Simulation summary

Q: What does r2SCAN+rVV10 give for cadmium-doped ZrO2 in the polar Pca2_1 phase, Cd on 9.38% of cation sites with compensating V_O on 4.69% of O sites (stress-free, one quasi-random Zr29Cd3O61 cell) (remark: the polar phase is strongly distorted; linear only in small fields)?
A: The average clamped static dielectric constant is 32.7, the long-axis (a) static dielectric constant, strain-clamped is 24.5, the static dielectric tensor component ε_22 at constant strain is 28.4 and the κ along the polar axis c (static, fixed strain) is 45.1.

Task: estimate the HSE result for ZrO2, tetragonal, S.G. P42/nmc, cation sites 6.25% Lu and 6.25% Nb (stress-free, one quasi-random Zr28Lu2Nb2O64 cell) (remark: the same calculation in r2SCAN+rVV10 missed its lab check).
Answer: average clamped static dielectric constant 47.7, smallest eigenvalue of the static ε_r tensor at zero strain change 19.9, middle principal static relative permittivity at fixed strain 58.1 and largest principal static dielectric constant at fixed strain 65.1

Q: What does LDA give for gadolinium- and silicon-doped Pca2_1 ZrO2 with the two dopants on 12.5% and 6.25% of the cation sites respectively and 3.12% of the O sites vacant for charge compensation (stress-free, one quasi-random Zr26Gd4Si2O62 cell) (remark: the polar phase is strongly distorted)?
A: The average clamped static dielectric constant is 29.4, the long-axis (a) static dielectric constant, strain-clamped is 22.1, the static dielectric tensor component ε_22 at constant strain is 27.7 and the κ along the polar axis c (static, fixed strain) is 38.5.

Task: estimate the r²SCAN result for P21/c ZrO2 with 3.12% of the cations replaced by Mg, charge-balanced by O vacancies at 1.56% site concentration (clamped to the polar phase's (001) plane at -1% biaxial strain, in its own lowest orientation, one quasi-random Zr31MgO63 cell) (remark: not checked against measurements).
Answer: average clamped static dielectric constant 19.1, out-of-plane static dielectric constant (constant strain, long axis parallel to the film normal, twofold axis perpendicular to it) 16.4, ⟨ε_∞⟩ 4.80, smallest eigenvalue of the static ε_r tensor at zero strain change 16.1, middle principal static relative permittivity at fixed strain 20.4 and largest principal static dielectric constant at fixed strain 20.8

Task: estimate the GGA-PBEsol result for P21/c HfO2 with 6.25% of the cations replaced by Sc, charge-balanced by O vacancies at 1.56% site concentration (clamped to the polar phase's (001) plane at -1% biaxial strain, in its own lowest orientation, one quasi-random Hf30Sc2O63 cell) (remark: not checked against measurements).
Answer: average clamped static dielectric constant 17.5, out-of-plane static dielectric constant (constant strain, long axis parallel to the film normal, twofold axis perpendicular to it) 15.2, ⟨ε_∞⟩ 4.95, smallest eigenvalue of the static ε_r tensor at zero strain change 14.8, middle principal static relative permittivity at fixed strain 18.5 and largest principal static dielectric constant at fixed strain 19.3

Task: estimate the GGA-PBEsol result for Ge-doped polar orthorhombic Hf0.5Zr0.5O2 (Pca2₁) with Ge on 3.12% of cation sites (stress-free, one quasi-random Zr16Hf15GeO64 cell).
Answer: average clamped static dielectric constant 24.5, long-axis (a) static dielectric constant, strain-clamped 21.0, static dielectric tensor component ε_22 at constant strain 27.0 and κ along the polar axis c (static, fixed strain) 25.5

Q: What does LDA give for a (111)-oriented SrTiO3/CaZrO3 perovskite superlattice (1 and 1 cation planes in turn, stress-free, space group Pc, pseudocubic axes a ≤ b ≤ c, single domain at 0 K and fixed strain) (remark: the same calculation in r2SCAN+rVV10 missed its lab check; the cell is polar, so this may be a frozen ferroelectric's response; omits the quantum motion that keeps real SrTiO3 non-polar)?
A: The isotropic average of the static dielectric tensor is 51.2, the total (electronic + ionic) out-of-plane dielectric constant is 50.1, the static dielectric tensor component ε_aa is 55.2, the static κ along the b axis is 49.2 and the static relative permittivity along the c axis is 49.2.

Q: What does r2SCAN+rVV10 with PBEsol's Born charges and ε∞ give for Be-substituted rocksalt MgO (4 Be_Mg per 16-f.u. cell) (one quasi-random cell, (001) film clamped to the lattice of NbN, space group P1, pseudocubic axes a ≤ b, single domain at 0 K and fixed strain) (remark: this method missed its lab check; the rock-salt cell is far from its ideal form; r2SCAN+rVV10 misses the rise in permittivity seen in real (Be,Mg)O films)?
A: The isotropic average of the static dielectric tensor is 14.6, the static out-of-plane permittivity is 9.50, the static dielectric tensor component ε_aa is 13.9, the static κ along the b axis is 20.4 and the static relative permittivity along the c axis is 9.49.

Q: What does LDA give for beryllium-doped HfO2 in the polar Pca2_1 phase, Be on 6.25% of cation sites with compensating V_O on 3.12% of O sites (stress-free, one quasi-random Hf30Be2O62 cell)?
A: The average clamped static dielectric constant is 21.1, the long-axis (a) static dielectric constant, strain-clamped is 18.5, the static dielectric tensor component ε_22 at constant strain is 22.6 and the κ along the polar axis c (static, fixed strain) is 22.3.

Task: estimate the r²SCAN result for polar orthorhombic (Pca21) Hf0.5Zr0.5O2 with Gd on 18.8% of the cation sites and compensating vacancies on 4.69% of the O sites (stress-free, one quasi-random Hf13Zr13Gd6O61 cell) (remark: the polar phase is strongly distorted; a more distorted form of the stress-free polar phase is lower).
Answer: average clamped static dielectric constant 25.4, long-axis (a) static dielectric constant, strain-clamped 21.6, static dielectric tensor component ε_22 at constant strain 24.9 and κ along the polar axis c (static, fixed strain) 29.7

Task: estimate the LDA result for Ce:ZrO2 in the monoclinic P21/c structure at 6.25% cation substitution, the dopants filling consecutive adjacent cation planes normal to the polar phase's c axis (stress-free, Zr30Ce2O64 cell).
Answer: average clamped static dielectric constant 20.3, smallest eigenvalue of the static ε_r tensor at zero strain change 16.8, middle principal static relative permittivity at fixed strain 21.1 and largest principal static dielectric constant at fixed strain 23.0

Task: estimate the GGA-PBEsol result for P42/nmc tetragonal Hf0.5Zr0.5O2:N (9.38% of anion sites) with charge-compensating V_O (4.69% of O sites) (stress-free, one quasi-random Hf16Zr16O55N6 cell) (remark: the same calculation in r2SCAN+rVV10 missed its lab check).
Answer: average clamped static dielectric constant 38.0, smallest eigenvalue of the static ε_r tensor at zero strain change 24.4, middle principal static relative permittivity at fixed strain 36.9 and largest principal static dielectric constant at fixed strain 52.8